Computed values

formula  symmetry  system  theory  remark  result
rhombohedral RbS2Y  R-3m, No. 166  Mg on the Y site (Mg_Y)  r2SCAN+rVV10 with HSE06 band edges  -  (-/0) charge transition level above the VBM 0.68 eV; (-/0) charge transition level below the CBM 2.59 eV
YF3  P-3c1  F vacancy, site 12g at 0.07 0.37 0.92  r2SCAN with HSE06 band edges  further charges may be stable  (0/+) charge transition level above the VBM 7.80 eV; (0/+) charge transition level below the CBM 2.22 eV; (-/0) charge transition level above the VBM 7.96 eV; (-/0) charge transition level below the CBM 2.06 eV
orthorhombic As3Ga5Se3  Pmm2, No. 25  N on the Se site (N_Se), 2h site at (0.5, 0.35, 0.28)  r2SCAN+rVV10 with HSE06 band edges  further charges may be stable  (-/0) charge transition level above the VBM 0.49 eV; (-/0) charge transition level below the CBM 0.98 eV
orthorhombic In2Se4Sr  Fddd, No. 70  In on the Se site (In_Se), 32h site at (0.02, 0.25, 0.59)  DD-RSH-CAM  further charges may be stable  (+/3+) charge transition level above the VBM 1.06 eV; (+/3+) charge transition level below the CBM 1.96 eV; (0/+) charge transition level above the VBM 2.25 eV; (0/+) charge transition level below the CBM 0.77 eV; (-/0) charge transition level above the VBM 2.48 eV; (-/0) charge transition level below the CBM 0.54 eV